DFT results

DFT-PBEsol run on titanium aluminum oxide (TiAlO3) (Pnma) finished: heat of formation = -2.9 eV atom⁻¹
DFT-PBEsol run on Ru2NiCu5 intermetallic (C2/m), at 10 GPa finished: mean atomic volume = 11 Å^3/atom
WC run on Y4GeBiSe2 (Imma), at 1.5 GPa finished: density of states within about 0.4 eV of the Fermi energy = 0.283 states/eV per atom
DFT-HSE06 run on silver aluminum selenide (AgAlSe2) (P-4m2), (001) biaxial strain, ε = -3% finished: unit cell dimension a = 3.827 Å, c-axis length = 6.566 Å, ρ_calc = 5.054 g/cm^3, mean distance to the closest neighbouring atom = 2.459 Å, smallest first-neighbour distance of aluminum = 2.392 Å, longest Al bond length in the first coordination shell = 2.392 Å [measured: unstrained AgAlSe2 (chalcopyrite, I-42d): density = 5.07 g/cm³ (X-ray)]
DFT-r2SCAN run on W3MoMn8 (P3m1) (remark: doubtful: two programs disagree under PBEsol) finished: reflectivity at 589 nm = 64.98 %, Im(ñ) at 589 nm = 4.274, Im(ñ) at 193 nm = 2.719
SevenNet-l3i5 (machine-learned potential) run on Zn3MgS2Se2 (R3m) finished: G_Hill = 21.29 GPa, VRH-averaged elastic modulus E = 57.12 GPa, C11 = 95.39 GPa, C12 = 45.58 GPa, C13 = 38.69 GPa, C33 = 103.3 GPa
DFT-HSE06 run on Ti2WHf3 (P4/mmm) finished: calculated band gap = 0.0 eV
DFT-r2SCAN run on titanium cobalt arsenide (TiCo2As2) (P-3m1), [1-100] axis strained uniaxially by +1.5% finished: density of states within about 0.2 eV of the Fermi energy = 0.730 states/eV per atom, strain energy = 1.453 meV/atom, σ_uniaxial (tensile > 0) = 2.295 GPa
PBEsol+U run on SrNi3O4 (Cmmm), on the lattice of SrCu3O4 finished: density of states within about 0.2 eV of the Fermi energy = 0.442 states/eV per atom, spin polarization ratio near the Fermi energy = -99.97 %, largest single-site spin moment (m_max) = 1.332 μ_B
DFT-r2SCAN run on iron cobalt silicide (FeCoSi) (Pnma), at 2.5 GPa finished: magnetic moment = 1.1 μB/atom
BEEF-vdW run on Si3C2Sn (P3m1), (0001) biaxial strain, ε = -0.75% finished: density of states within about 0.4 eV of the Fermi energy = 0.119 states/eV per atom, strain energy = 1.497 meV/atom, average in-plane normal stress (+ tensile, − compressive) = -2.059 GPa
DFT-r2SCAN run on SrAg3 intermetallic (Pmmn) finished: ρ_calc = 7.017 g/cm^3, mean distance to the closest neighbouring atom = 2.947 Å, unit cell dimension a = 4.763 Å, cell length b = 6.763 Å, c-axis length = 6.042 Å, min. NN distance for Ag = 2.822 Å